Calculated properties

[r2SCAN+rVV10] bare Cu(100) surface, I atom (bonded to 4 Cu of the surface; one of 2 alike) of reacted SiH2I2 (split into SiH2 (on Cu) and 2 × I (on Cu)), surface concentration Γ = 0.99 nm⁻² (remark: other products may be lower): distance from I to the nearest surface Cu atom = 2.60 Å, longest I–Cu bond length to the surface = 2.83 Å, z coordinate relative to the highest non-hydrogen atom of the slab without adsorbate = 2.1 Å